When monoclinic AuAlSeS [P2] is calculated with HSE06 hybrid DFT, the theoretical band-gap energy is 1.39 eV.

When NaInGeF6 [P312] is calculated with HSE06 hybrid DFT, the theoretical band-gap energy is 4.81 eV.

When trigonal RbAgPbF$_{6}$ [P312] (on the lattice of CsAgPbF6) is calculated with BEEF-vdW, the theoretical band-gap energy is 1.32 eV.

We ran HSE06 hybrid DFT on Ba2CuPdSn6 [Amm2] and found that its theoretical band-gap energy is 0.00 eV.

We ran evGW@r2SCAN on rhombohedral In$_{2}$Al$_{3}$As$_{2}$Sb$_{3}$ [R3m] (-1.5% biaxial strain in the (0001) plane) and found that its theoretical band-gap energy is 1.29 eV.

We ran LAK on tetragonal FeIr$_{2}$Rh [I$\bar{4}$m2] (at 4 GPa) and found that its theoretical band-gap energy is 0.00 eV.

When CsCl-type CaPd is calculated with HSE12, the theoretical band-gap energy is 0.00 eV.

We ran rVV10 on monoclinic ZrMo$_{2}$O$_{8}$ [C2/m] (+3.38% shear strain between [100] and [010]) and found that its theoretical band-gap energy is 2.96 eV.

When orthorhombic La$_{3}$Cd$_{2}$Sn$_{2}$ [Immm] is calculated with MS2, the theoretical band-gap energy is 0.00 eV.

When AgCu5 [Cmmm] is calculated with HSE06 hybrid DFT, the theoretical band-gap energy is 0.00 eV.

When orthorhombic BaCaAg$_{2}$Sn$_{2}$ [Imm2] (-2.25% biaxial strain in the (100) plane) is calculated with r2SCAN meta-GGA, the theoretical band-gap energy is 0.00 eV.

We ran HSE03 on Ta3W2Co [P4/mmm] and found that its theoretical band-gap energy is 0.00 eV.